| Crystal | Space group | Functional | Result |
|---|---|---|---|
| monoclinic AgGeTe₃ | Cc, No. 9 | r2SCAN+rVV10 | closest Ge–Te contact distance 2.57 Å; closest Ag–Te contact distance 2.76 Å |
| CaMgSn | P-62m | r²SCAN | closest Mg–Sn contact distance 2.94 Å; closest Ca–Sn contact distance 3.28 Å |
| monoclinic WPbO₄I | C2/m, No. 12 | r2SCAN+rVV10 | closest W–O contact distance 1.77 Å; closest Pb–O contact distance 2.31 Å; first-neighbor distance r(I–I) 2.68 Å |
| monoclinic InPd₂Ca₈ | C2/m, No. 12 | r²SCAN | closest Ca–Pd contact distance 3.02 Å; closest Ca–In contact distance 3.31 Å |
| Nb6MnRh | I4/mmm | r²SCAN | first-neighbor distance r(Nb–Nb) 2.78 Å; closest Nb–Mn contact distance 2.79 Å; closest Nb–Rh contact distance 2.79 Å |
| monoclinic RhCoV₂Ge₂ | Pm, No. 6 | r²SCAN | closest V–Co contact distance 2.33 Å; closest Co–Ge contact distance 2.35 Å; closest V–Rh contact distance 2.44 Å |
| Sr2CaMg3 | P4/mmm | r²SCAN | closest Ca–Mg contact distance 3.45 Å; closest Sr–Mg contact distance 3.62 Å |
| hexagonal Sn₂CrZr₆ | P6̄2m, No. 189 | r²SCAN | closest Zr–Cr contact distance 2.70 Å; closest Zr–Sn contact distance 3.02 Å |
| Pb2Cu(BO3)2 | P21/c | r²SCAN | closest B–O contact distance 1.37 Å; closest Cu–O contact distance 1.92 Å; closest Pb–O contact distance 2.42 Å |
| trigonal NbTiYO₆ | P3̄1c, No. 163 | r²SCAN | closest Ti–O contact distance 1.96 Å; closest Nb–O contact distance 1.98 Å; closest Y–O contact distance 2.30 Å |
| orthorhombic ZnAu₃Mg₂Y₃ | Amm2, No. 38 | r²SCAN | closest Mg–Au contact distance 2.73 Å; closest Au–Zn contact distance 2.74 Å; closest Y–Au contact distance 3.01 Å |
| monoclinic Pt₂LaCa₂ | P2₁/m, No. 11 | r²SCAN | first-neighbor distance r(Pt–Pt) 2.88 Å; closest Ca–Pt contact distance 2.94 Å; closest La–Pt contact distance 2.95 Å |